Within r2SCAN, PbSbO2At (Cmcm) is found to have a mean Bader effective charge Q_B of Pb of 1.28 e, a mean Bader effective charge Q_B of Sb of 1.85 e, a mean Bader effective charge Q_B of O of -1.29 e and a mean Bader effective charge Q_B of At of -0.55 e. tetragonal AlSi3Sr2Zn4 (P-4m2) was studied in r2SCAN, where its mean Bader effective charge Q_B of Sr equals 1.36 e, its mean Bader effective charge Q_B of Zn equals -0.24 e, its mean Bader effective charge Q_B of Al equals 0.72 e and its mean Bader effective charge Q_B of Si equals -0.83 e. AgCoPtO4 (Imma) was studied in r2SCAN+U, where its mean Bader effective charge Q_B of Ag equals 0.72 e, its mean Bader effective charge Q_B of Co equals 1.50 e, its mean Bader effective charge Q_B of Pt equals 1.51 e and its mean Bader effective charge Q_B of O equals -0.93 e. monoclinic C13H15N3S (Cc) was studied in r2SCAN+rVV10, where its mean Bader effective charge Q_B of C equals 0.06 e, its mean Bader effective charge Q_B of H equals 0.05 e, its mean Bader effective charge Q_B of N equals -0.54 e and its mean Bader effective charge Q_B of S equals 0.06 e. MgAu2Zn (P4/mmm) was studied in r2SCAN, where its mean Bader effective charge Q_B of Mg equals 1.63 e, its mean Bader effective charge Q_B of Au equals -1.07 e and its mean Bader effective charge Q_B of Zn equals 0.51 e. Within r2SCAN, tetragonal Ag3HfZn12 (P4/mmm) is found to have a mean Bader effective charge Q_B of Hf of 1.32 e, a mean Bader effective charge Q_B of Ag of -0.37 e and a mean Bader effective charge Q_B of Zn of -0.02 e. Within r2SCAN+rVV10, antiperovskite BiNSr3 is found to have a mean Bader effective charge Q_B of Sr of 1.36 e, a mean Bader effective charge Q_B of Bi of -2.04 e and a mean Bader effective charge Q_B of N of -2.04 e. Within r2SCAN+rVV10, triclinic C12H14N4O5 (P-1) is found to have a mean Bader effective charge Q_B of C of 0.54 e, a mean Bader effective charge Q_B of H of 0.36 e, a mean Bader effective charge Q_B of O of -1.25 e and a mean Bader effective charge Q_B of N of -1.30 e. Within r2SCAN, tetragonal Ni15TiZn4 (P4/mmm) is found to have a mean Bader effective charge Q_B of Ti of 1.45 e, a mean Bader effective charge Q_B of Ni of -0.18 e and a mean Bader effective charge Q_B of Zn of 0.32 e. Within r2SCAN, monoclinic Pd3Sr2Zn2 (C2/m) is found to have a mean Bader effective charge Q_B of Sr of 1.32 e, a mean Bader effective charge Q_B of Pd of -0.87 e and a mean Bader effective charge Q_B of Zn of -0.02 e. rhombohedral MgMnTe2 (R3m) was studied in r2SCAN+rVV10, where its mean Bader effective charge Q_B of Mg equals 1.60 e, its mean Bader effective charge Q_B of Mn equals 0.99 e and its mean Bader effective charge Q_B of Te equals -1.29 e. monoclinic Cl4CuKRb (P21/m) was studied in r2SCAN+U+rVV10, where its mean Bader effective charge Q_B of Rb equals 0.87 e, its mean Bader effective charge Q_B of K equals 0.86 e, its mean Bader effective charge Q_B of Cu equals 0.96 e and its mean Bader effective charge Q_B of Cl equals -0.67 e.